{"formula": "LiTlRuH6", "sg": "P312", "xc": "DFT-LDA", "hole mass (harmonic mean over directions) [m_e]": 0.435}
{"formula": "In4AlP5", "sg": "Imm2", "xc": "mBEEF", "remark": "doubtful: the cell isn't fully relaxed", "hole mass (harmonic mean over directions) [m_e]": 0.254}
{"formula": "Li2H4O2BrI", "sg": "Pmm2", "xc": "r²SCAN+D3(BJ)", "hole mass (harmonic mean over directions) [m_e]": 0.786}
{"formula": "BaLi2Se2", "sg": "I4/mmm", "xc": "WC", "hole mass (harmonic mean over directions) [m_e]": 0.523}